First-principles data

- As dangling bond (backed by one As, one Ga and one In) with added SH near the interface of Al2O3 on As-terminated In0.5Ga0.5As(001), 1.3 Å into In0.5Ga0.5As from its As-terminated (001) underside, which forms interface 2 with Al2O3: r²SCAN (remark: one site in one model; shallow levels aren't counted; a lower structure may be missing; the passivant also bonds to other atoms; a nearby site is lower; a lower state of another sort isn't counted) stable charge state across the In0.5Ga0.5As band gap 0.00 e
- missing arsenic atom near the interface of In0.5Al0.5As coherently grown on In0.5Ga0.5As(001), 5.1 Å from interface 1 on the In0.5Al0.5As side, at a site with 2 Al and 2 In nearest neighbours: HISS (remark: one site in one model; shallow levels aren't counted) stable charge state across the In0.5Ga0.5As band gap 1 e